First-principles data

Task: estimate the r2SCAN+rVV10 result for cubic Pt$_{21}$Bi$_{2}$As$_{6}$ (platinum bismuth arsenide) (space group Fm-3m) (spin polarization neglected).
Answer: formation energy -0.02 eV per atom